Ru(chd)(CO)₃* → Ru(cyclo[CH₂CHCHCHCHCH])(CO)₃* + H* step on Ru(10-15) with 5.9 NH per 100 Å² preadsorbed, 1.69 nm² cell, chd: 1,3-cyclohexadiene; rev-vdW-DF2 (remark: the layer rearranges into a higher form than its reference, and a lower one may exist; the search may have missed a lower arrangement of the layer; DFT didn't follow the whole path); transition-state C–H bond length for the bond being broken: 1.64 Å; imaginary frequency of the transition state (magnitude, rigid slab): 984 cm^-1; net QTAIM charge on the adsorbate in the transition state: -1.38 e; ΔE_ZPE‡ for the forward reaction: -0.23 eV
Ir(100): cyclo[CCH₂CH₂CCHCH₂CHCH]* → cyclo[CCCH₂CH₂CCHCH₂CH]* + H*; rev-vdW-DF2; transition-state C–H bond length for the bond being broken: 1.47 Å; imaginary frequency of the transition state (magnitude, rigid slab): 737 cm^-1; net QTAIM charge on the adsorbate in the transition state: -0.50 e; ΔE_ZPE‡ for the forward reaction: -0.09 eV
reaction Rh(acac)(cod)* → Rh(CH3C(O)CHC(CH2)O)(cod)* + H* on Rh(211) precovered with 5.6 CH3 per nm², 1.78 nm² cell, acac: acetylacetonate, cod: 1,5-cyclooctadiene; rev-vdW-DF2; transition-state C–H bond length for the bond being broken: 1.45 Å; imaginary frequency of the transition state (magnitude, rigid slab): 588 cm^-1; net QTAIM charge on the adsorbate in the transition state: -0.16 e; ΔE_ZPE‡ for the forward reaction: -0.14 eV
loss of one H atom from adsorbed CH₂CHCHC to the Co(0001) surface, leaving CHCHCHC* and H*; rev-vdW-DF2; transition-state C–H bond length for the bond being broken: 1.58 Å; imaginary frequency of the transition state (magnitude, rigid slab): 835 cm^-1; net QTAIM charge on the adsorbate in the transition state: -0.95 e; ΔE_ZPE‡ for the forward reaction: -0.15 eV
transfer of an H atom from adsorbed Mo((CH₃)₃CN)2(N(CH₃)₂)2 to the Mo(321) surface, giving Mo((CH₃)₃CN)2(CH₃NCH₂)(N(CH₃)₂)* + H*, with 5.4 Si atoms per nm² already adsorbed, 1.67 nm² of surface per periodic cell; rev-vdW-DF2; transition-state C–H bond length for the bond being broken: 1.54 Å; imaginary frequency of the transition state (magnitude, rigid slab): 856 cm^-1; net QTAIM charge on the adsorbate in the transition state: -2.11 e; ΔE_ZPE‡ for the forward reaction: -0.18 eV
elementary step CH₃OH* → CH₂OH* + H* on the Al/Cu-terminated η2-CuAl(001) surface, with cell axes ordered b < c < a; rev-vdW-DF2; transition-state C–H bond length for the bond being broken: 1.53 Å; imaginary frequency of the transition state (magnitude, rigid slab): 1212 cm^-1; net QTAIM charge on the adsorbate in the transition state: -0.70 e; ΔE_ZPE‡ for the forward reaction: -0.19 eV
loss of one H atom from adsorbed CHCC to the surface, forming CCC* and H*, on Si-terminated Mo₅Si₃(110); rev-vdW-DF2; transition-state C–H bond length for the bond being broken: 1.58 Å; imaginary frequency of the transition state (magnitude, rigid slab): 969 cm^-1; net QTAIM charge on the adsorbate in the transition state: -2.11 e; ΔE_ZPE‡ for the forward reaction: -0.13 eV
reaction Ni(iPr-dad)2* → Ni(CH3CH(CH3)NCHCHNC(CH3)CH3)(iPr-dad)* + H* on Al/Ni-terminated NiAl(110) precovered with 8.5 H per nm², 1.64 nm² cell, iPr-dad: 1,4-diisopropyl-1,4-diazabutadiene; rev-vdW-DF2; transition-state C–H bond length for the bond being broken: 1.87 Å; imaginary frequency of the transition state (magnitude, rigid slab): 337 cm^-1; net QTAIM charge on the adsorbate in the transition state: -0.35 e; ΔE_ZPE‡ for the forward reaction: -0.18 eV
reaction cyclo[C(CH2CH3)CH2CH2CHCH]* → EtCpH* + H* on Al/Ru-terminated RuAl(110), EtCpH: 1-ethylcyclopentadiene; rev-vdW-DF2; transition-state C–H bond length for the bond being broken: 1.53 Å; imaginary frequency of the transition state (magnitude, rigid slab): 628 cm^-1; net QTAIM charge on the adsorbate in the transition state: -0.65 e; ΔE_ZPE‡ for the forward reaction: -0.11 eV
cyclo[CCHCHCHCH]* + * → cyclo[CCCHCHCH]* + H* on Ti₅Si₃(0001) (Si/Ti-terminated); rev-vdW-DF2 (remark: the program warned about an electronic state); transition-state C–H bond length for the bond being broken: 1.44 Å; imaginary frequency of the transition state (magnitude, rigid slab): 971 cm^-1; ΔE_ZPE‡ for the forward reaction: -0.13 eV